Calculated properties

[HISS] O vacancy near the interface of SiO2 on Si0.75Ge0.25(001) at the in-plane lattice constant of Si, 0.2 Å into the Si0.75Ge0.25 from interface 2, site bonded to 2 Si (remark: one site in one model; a charge may be bound only by the small cell; the same calculation in HSE06 missed its lab check): effective Hubbard correlation energy U of the defect at charge +1 = 0.16 eV
[RPBE] Ti at the coincidence interface of Rh(111) with β-Si3N4(0001), one solute atom per 1.56 nm², matched at 25:3 surface cells, rotated by 30°, Si3N4 strained by 2% and 2% (remark: the same calculation in r2SCAN missed its lab check; an idealized interface, with no sites tried inside the Si3N4; includes a transfer of charge that parted faces wouldn't have): ΔW_sep per solute atom (Rice-Wang), solute on the Si3N4 fracture surface, negative for embrittlement = 1.95 eV
[rev-vdW-DF2//r²SCAN+rVV10] otherwise clean Si(001)-2×1, with its top layer of Ge, reaction GeH3* → GeH2* + H* (decomposition of an adsorbed fragment; the group's H moves to a surface Ge atom that is three or more bonds from its site, and its Ge atom bonds to a surface Ge atom that is two bonds from its site) at the two atoms of one dimer (Ge-GeH3 and Ge-H), 2.36 nm² cell (remark: not checked against measurements; a state with two lone dangling bonds may have a lower, spin-polarized form): reaction energy (ΔE_rxn) = 0.26 eV
[r²SCAN-D4//ωB97X-D3(BJ)] F-loss channel forming WO2F⁻ in DEA to gaseous WO2F2 (remark: not checked against measurements): thermochemical threshold at 0 K = 3.87 eV